Calculated properties

According to OFR2, CaScP (space group P4/nmm) has a formation energy of -0.99 eV/atom. According to AM05, Pt8Sn (space group I4/mmm, tetragonal) (remark: doubtful: it includes the strain energy of another functional's geometry) has a formation energy of -0.17 eV/atom. According to DFT-PBEsol, TiMo3 (space group P4/mmm, tetragonal) has a formation energy of -0.12 eV/atom. At the PET-MAD-S 1.6 (machine-learned potential) level, CdZn3SeTeS2 (space group Amm2, orthorhombic) shows a formation energy of -0.81 eV/atom. According to MACE-MPA-0+D3(BJ) (machine-learned potential), AsSBr (space group P21/m) has a formation energy of -0.46 eV/atom. According to DFT-PBEsol, YIn2GaN4 (space group Pm) has a formation energy of -0.48 eV/atom. According to DFT-HSE06, CsTlY2Se4 (space group P-6m2, hexagonal) has a formation energy of -1.77 eV/atom. At the DFT-HSE06 level, RhCuAl4 (space group P3m1, trigonal) (remark: doubtful: it includes the strain energy of another functional's geometry) shows a formation energy of -0.18 eV/atom. According to DFT-PBEsol, KRhS2 (space group R-3m, rhombohedral) has a formation energy of -0.53 eV/atom. According to DFT-r2SCAN, Mg3SnS4 (space group P4/mmm, tetragonal) has a formation energy of -1.28 eV/atom. At the DFT (LDA) level, Li4Sr3Ge2N6 (space group C2/m, monoclinic) shows a formation energy of -1.04 eV/atom. At the DFT-HSE06 level, LaHfAu2Ga2 (space group P-6m2, hexagonal) (remark: doubtful: it includes the strain energy of another functional's geometry) shows a formation energy of -0.72 eV/atom. According to LAK, B3PAsSb (space group P3m1) has a formation energy of 0.05 eV/atom. At the PET-MAD-S 1.6 (machine-learned potential) level, ScZr2N3 (space group P-3m1, trigonal) shows a formation energy of -2.09 eV/atom. According to DFT-HSE06, AlBNSb (space group Pmm2, orthorhombic) has a formation energy of 0.03 eV/atom. According to DFT-r2SCAN, RhCu2 (space group C2/m) has a formation energy of 0.08 eV/atom. According to MACE-MPA-0+D3(BJ) (machine-learned potential), Mg3N2 (space group R-3c, rhombohedral) has a formation energy of -0.88 eV/atom. Measurements on Mg3N2 (cubic, Ia-3) find a formation enthalpy of -461 kJ/mol. At the DFT-PBEsol level, BaSrGaGe (space group Amm2, orthorhombic) shows a formation energy of -0.54 eV/atom. At the PET-OMat-S (machine-learned potential) level, TaAs (space group P-62m, hexagonal) shows a formation energy of 0.13 eV/atom. According to DFT-HSE06, YHf2N3 (space group P-3m1) has a formation energy of -1.82 eV/atom. According to MS1, Ge2N2O (space group Cmc21, orthorhombic) has a formation energy of -0.62 eV/atom. At the AM05 level, Ni4Mn3Cu (space group Fmm2) (remark: doubtful: it includes the strain energy of another functional's geometry) shows a formation energy of 0.16 eV/atom. According to vdW-DF-cx, stannite-type Cu2CdSnS4 has a formation energy of -0.54 eV/atom. At the DFT-HSE06 level, LiSbAs2 (space group I-42d, tetragonal) shows a formation energy of -0.16 eV/atom. At the DFT-HSE06 level, Zr3MoW2Si3 (space group Amm2, orthorhombic) shows a formation energy of -0.61 eV/atom. According to SevenNet-l3i5 (machine-learned potential), CsK2OCl (space group P4/mbm) has a formation energy of -1.38 eV/atom. At the DFT-r2SCAN level, BaSrPd2Zn2 (space group P-3m1, trigonal) shows a formation energy of -0.56 eV/atom. According to SevenNet-l3i5 (machine-learned potential), Hf2SnO6 (space group P-31m, trigonal) has a formation energy of -2.78 eV/atom. At the DFT-PBEsol level, AuGaTe2 (space group I-42d, tetragonal) shows a formation energy of -0.20 eV/atom. At the SOGGA level, Hg2OS (space group Cm, monoclinic) shows a formation energy of -0.18 eV/atom. According to optPBE-vdW, LaPdGeP (space group P4/nmm, tetragonal) has a formation energy of -0.97 eV/atom. At the SOGGA level, CaZnCl4 (space group I41/a, tetragonal) shows a formation energy of -1.75 eV/atom.